Calculated properties

orthorhombic PtAu3Ga2 (space group Cmc21) | r2SCAN meta-GGA | 4p orbital population per Ga atom (occupied states) 2.3 | band center ε_4p − E_F of occupied Ga states -4.20 eV
orthorhombic MoNi6Pt (space group Fmmm) | r2SCAN meta-GGA (remark: metallic, and in good metals electrons carry most of the heat) | bulk-to-shear modulus ratio 2.68 | P-wave velocity V_P 5.67 km s⁻¹ | transverse acoustic velocity 2.83 km s⁻¹ | mean sound speed 3.17 km s⁻¹ | Debye temperature (Θ_D) 416 K | minimum phonon thermal conductivity 1.2 W/(m·K)
monoclinic Zn3AsICl2 (space group Pm) | r2SCAN + SOC | r2SCAN+SOC band gap 1.74 eV
SrRhPtGe2 (space group P4/nmm) | r2SCAN meta-GGA | ω_p 4.10 eV | Fermi velocity v_F (rms) 5.57 ×10⁵ m/s | bulk resistivity × electron mean free path 17.3 ×10⁻¹⁶ Ω m² | ħω_p,min 2.92 eV | largest principal plasma frequency 4.57 eV | resistivity × MFP along the best axis 13.5 ×10⁻¹⁶ Ω m²
orthorhombic BaB2S6 (space group Cmce) | r2SCAN + SOC | VB spin splitting 0.00 meV | spin-splitting parameter α of the valence band 0.00 eV Å | spin-orbit-induced spin splitting in the conduction band 0.00 meV | coefficient α of the linear-in-k spin splitting in the conduction band 0.00 eV Å
monoclinic Rb3Tl2PaSe6 (space group C2/m) | r2SCAN+rVV10 | ω_p 1.21 eV | Fermi velocity v_F (rms) 2.77 ×10⁵ m/s | bulk resistivity × electron mean free path 97.1 ×10⁻¹⁶ Ω m² | ħω_p,min 0.13 eV | largest principal plasma frequency 1.62 eV | resistivity × MFP along the best axis 56.4 ×10⁻¹⁶ Ω m²
cubic Sc6In2BO (space group Fm-3m) | r2SCAN meta-GGA | free-carrier plasma energy without interband screening 2.21 eV | lowest plasmon energy 8.10 eV | interband absorption onset energy 0.76 eV | opaque-surface solar absorptance α_sol 50 % | visible transmittance T_vis at a film thickness of 10 nm 18 % | average interband ε₂ between 800 and 2500 nm 15
hexagonal La2In (space group P-6m2) | r2SCAN meta-GGA | La-5d N(E_F) per eV per La atom 0.71 | La-4f N(E_F) per eV per La atom 0.091 | In-5s N(E_F) per eV per In atom 0.016 | In-5p N(E_F) per eV per In atom 0.52
tetragonal CoPd4Pt5 (space group P4/mmm) | r2SCAN meta-GGA | density of states at the Fermi level with spin-orbit coupling 1.30 per eV per atom
triclinic C16H10BrNO2 (space group P-1) | r2SCAN+rVV10 | energy separation between the two highest valence bands 0.00 eV
tetragonal Ra2H2Po (space group I4/mmm) | r2SCAN+rVV10 | energy separation between the two highest valence bands 0.00 eV
orthorhombic Pd5Pt6In (space group Immm) | r2SCAN meta-GGA | free-carrier plasma energy without interband screening 4.77 eV | unscreened plasma energy (minimum over polarisation directions) 4.47 eV | Q_LSP (−ε′/ε″) at 633 nm 0.90 | opaque-surface solar absorptance α_sol 25 % | visible transmittance T_vis at a film thickness of 10 nm 21 % | energy width ΔE of the hyperbolic window 0.00 eV
monoclinic Nd2MgRuO6 (space group P21/c) | r2SCAN meta-GGA | energy separation between the spin-up and spin-down valence band maxima 0.47 eV | spin splitting between the conduction band edges 1.87 eV
tetragonal Li3CuO3 (space group P42/mnm) | r2SCAN meta-GGA | mean atoms-in-molecules (AIM) charge on Li 0.89 e | mean atoms-in-molecules (AIM) charge on Cu 1.19 e | mean atoms-in-molecules (AIM) charge on O -1.28 e
triclinic RbHg2TcBr8 (space group P-1) | r2SCAN+rVV10 | conduction-band effective mass along a 1.8 m₀ | effective mass of electrons at an angle of 8° to the crystallographic c axis 9.5 m₀
monoclinic SrCa2RhO6 (space group P21/c) | r2SCAN meta-GGA | elastic shear modulus 51.8 GPa | modulus of elasticity 134 GPa | Poisson's coefficient ν 0.29 | mass density 4.50 g/cm³ | bulk modulus 105 GPa | elastic anisotropy index Aᵁ 0.27
NiPt9Ga2 (space group P4/mmm) | r2SCAN meta-GGA | mean atoms-in-molecules (AIM) charge on Ni 0.59 e | mean atoms-in-molecules (AIM) charge on Pt -0.29 e | mean atoms-in-molecules (AIM) charge on Ga 1.00 e
orthorhombic BaHf2N3 (space group Immm) | r2SCAN meta-GGA | formation energy -1.65 eV/atom
tetragonal DyB2C2 (space group P4/mbm) | r2SCAN meta-GGA | ratio of absorption cross-section to particle volume for a small sphere suspended in water at wavelengths of 400 to 700 nm 25 μm²/μm³ | ratio of absorption cross-section to particle volume for a small sphere suspended in water at wavelengths of 700 to 1350 nm 15 μm²/μm³
orthorhombic V3Rh (space group Immm) | r2SCAN meta-GGA | worst-axis ρ_0λ 14.8 ×10⁻¹⁶ Ω m²
Sc4RhAl3 (space group P4/mmm) | r2SCAN meta-GGA | main component V_zz of the EFG tensor at Rh -4.18 ×10²¹ V/m² | Rh quadrupolar asymmetry parameter η_Q 0.00
tetragonal Ti2CoIn (space group P4/mmm) | r2SCAN meta-GGA | minimum titanium–cobalt bond distance d_min 2.63 Å | minimum titanium–indium bond distance d_min 2.93 Å
orthorhombic Rh2Zn5Ga (space group Pbam) | r2SCAN meta-GGA | main component V_zz of the EFG tensor at Rh 2.14 ×10²¹ V/m² | Rh quadrupolar asymmetry parameter η_Q 0.57 | main component V_zz of the EFG tensor at Ga 8.94 ×10²¹ V/m² | Ga quadrupolar asymmetry parameter η_Q 0.70 | absolute value of the nuclear quadrupole coupling constant of gallium 37.0 MHz | frequency of the uppermost Ga NQR line 19.9 MHz
hexagonal Ba2NiAuAs2 (space group P-6m2) | r2SCAN+rVV10 | Fermi-level density of states 0.40 per eV per atom
orthorhombic YNb6Sn6 (space group Immm) | r2SCAN meta-GGA | main component V_zz of the EFG tensor at Y -3.34 ×10²¹ V/m² | Y quadrupolar asymmetry parameter η_Q 0.32
monoclinic BaSn2GeBr8 (space group P2/m) | r2SCAN+rVV10 | density-of-states mass of conduction electrons 1.3 m₀ | conduction-band effective DOS at room temperature 3.7e+19 cm^-3 | spacing of the two lowest CBs 0.08 eV | m_h* 0.57 m₀ | hole DOS mass m_dh 0.56 m₀ | effective valence band density of states (300 K) 1e+19 cm^-3
monoclinic HfRh3Si2 (space group C2/m) | r2SCAN meta-GGA | worst-axis ρ_0λ 45.7 ×10⁻¹⁶ Ω m²
monoclinic C4H10O3S (space group P21/c) | HSE06 hybrid DFT | calculated energy gap 6.08 eV
cubic Sr12MgZn6 (space group Im-3) | r2SCAN meta-GGA (remark: metallic, and in good metals electrons carry most of the heat) | bulk-to-shear modulus ratio 1.72 | P-wave velocity V_P 3.08 km s⁻¹ | transverse acoustic velocity 1.76 km s⁻¹ | mean sound speed 1.96 km s⁻¹ | Debye temperature (Θ_D) 172 K | minimum phonon thermal conductivity 0.32 W/(m·K)
Cs2AgU3S8 (space group Cm) | r2SCAN+rVV10 | density of states at the Fermi level with spin-orbit coupling 0.15 per eV per atom
tetragonal LaPd8Pt4 (space group I4/mmm) | r2SCAN meta-GGA | formation energy -0.34 eV/atom
orthorhombic MgRuAl4 (space group Pmma) | r2SCAN meta-GGA | imaginary part of the dielectric constant due to interband transitions at 0.5 eV 37 | imaginary part of the dielectric constant due to interband transitions at 0.75 eV 23 | imaginary part of the dielectric constant due to interband transitions at 1 eV 20 | imaginary part of the dielectric constant due to interband transitions at 1.25 eV 20 | imaginary part of the dielectric constant due to interband transitions at 1.5 eV 24 | imaginary part of the dielectric constant due to interband transitions at 2 eV 32